We ran PBEsol on the point defect Si_{Ga} in Ga2V3C (P4132, No. 213) (1 out of 8) and found that its ΔE_sub is -0.15 eV.
We ran PBEsol on the point defect Hg_{In} in CrVO4-type InPO4 (1 out of 8) and found that its net μ_spin per cell is 0.926 Bohr magnetons and its maximum local spin moment is 0.167 Bohr magnetons.
We ran LDA on a (100) slab of AlGaAu2Ca (P4/nmm, No. 129) (t_film = 8.6 Å) and found that its work function φ is 4.22 eV.
We ran r2SCAN on the point defect Zr_{Mo} (site 1 of 2) in beta-MoMgO4 (1 out of 4) and found that its net μ_spin per cell is 2 Bohr magnetons and its maximum local spin moment is 0.707 Bohr magnetons.
When a (010) slab of Ag3SeF2 (Immm, No. 71) (t_film = 7.7 Å) is calculated with r²SCAN+SOC (remark: doubtful), the work function φ is 5.10 eV.
We ran r2SCAN on a (100) slab of ZnCuSrGe2 (P4/nmm, No. 129) (t_film = 6.4 Å) and found that its work function φ is 3.90 eV.
When the point defect H_{i}^{0} in ordered Mg0.25Cd0.75O (Cmmm, No. 65) (32-atom host supercell, chemical potentials taken from the elemental phases) is calculated with TM, the E_f is 0.87 eV.
We ran r2SCAN on Bi substituting for Zr in ZrF4 (I41/amd) (1 in 8) and found that its net μ_spin per cell is 1 Bohr magnetons and its maximum local spin moment is 0.202 Bohr magnetons.
When the (11-20) surface of V4InC2As (P-6m2) (6.0 Å film) is calculated with HISS, the work function φ is 4.12 eV.
When the point defect As_{Bi} in Bi2Sn2Au3 (C2/m, No. 12) (x_As = 12.5%) is calculated with r²SCAN+rVV10, the near-Fermi-level density of states (DOS, window half-width ≈ 0.4 eV) is 0.377 states/eV per atom.
When Mg4ScSe5 (I4/mmm) is calculated with r²SCAN+SOC, the near-Fermi-level density of states (DOS, window half-width ≈ 0.4 eV) is 0.229 states/eV per atom.
When a (010) slab of Zr5YN6 (C2/m, No. 12) (t_film = 9.7 Å) is calculated with LDA, the work function φ is 3.24 eV.
When Mg2Cu4SiGeSe7S (Pm, No. 6) is calculated with HSE06, the ΔH_mix relative to Cu4Mg2SiGeS8 (Amm2) and Cu4Mg2SiGeSe8 (Amm2) is 0.838 meV per atom.
When SnY2C (P63/mmc, No. 194) is calculated with PBEsol, the near-Fermi-level density of states (DOS, window half-width ≈ 0.2 eV) is 0.399 states/eV per atom, the shear modulus (VRH average) is 51.57 GPa, the aggregate Young's modulus Y (VRH) is 128.5 GPa, the c11 is 151.6 GPa, the c12 is 51.55 GPa and the c13 is 47.96 GPa.
When a (100) slab of Cs2GeCl5Br (I4mm, No. 107) (t_film = 3.7 Å) is calculated with HISS, the computed E_gap is 4.19 eV.
When the (001) surface of Ag2SeO4 (Fddd) (12.5 Å film) is calculated with r2SCAN, the valence band maximum below the vacuum level is 6.52 eV.